When ZnAuSrBa in Amm2 is calculated with r²SCAN, the colour CIELAB (L*) is 80, the colour CIELAB (a*) is 2, the colour CIELAB (b*) is 11 and the colour CIELAB (C*) is 11.
We ran r²SCAN on BaAg2Zn in R3m and found that its colour CIELAB (L*) is 84, its colour CIELAB (a*) is -1, its colour CIELAB (b*) is 6 and its colour CIELAB (C*) is 6.
When Al<sub>3</sub>ZnSc<sub>3</sub>Ge<sub>2</sub> in P-62m is calculated with r²SCAN, the colour CIELAB (L*) is 80, the colour CIELAB (a*) is -2, the colour CIELAB (b*) is 5 and the colour CIELAB (C*) is 5.
When GaPdV<sub>6</sub> in Pm-3 is calculated with r²SCAN, the colour CIELAB (L*) is 83, the colour CIELAB (a*) is 0.00, the colour CIELAB (b*) is 4 and the colour CIELAB (C*) is 4.
We ran r²SCAN on Sn<sub>3</sub>Mg<sub>2</sub>Ca in Cmmm and found that its colour CIELAB (L*) is 85, its colour CIELAB (a*) is 3, its colour CIELAB (b*) is -1 and its colour CIELAB (C*) is 3.
When InPd<sub>6</sub>Ta in P4/mmm is calculated with r²SCAN, the colour CIELAB (L*) is 84, the colour CIELAB (a*) is -5, the colour CIELAB (b*) is 1 and the colour CIELAB (C*) is 5.
We ran r2SCAN+rVV10 on Sr<sub>4</sub>N<sub>2</sub>Br in R-3m and found that its colour CIELAB (L*) is 51, its colour CIELAB (a*) is -2, its colour CIELAB (b*) is -8 and its colour CIELAB (C*) is 8.
We ran r2SCAN+rVV10 on Y4Bi2N in I4/mmm and found that its colour CIELAB (L*) is 59, its colour CIELAB (a*) is 2, its colour CIELAB (b*) is -12 and its colour CIELAB (C*) is 12.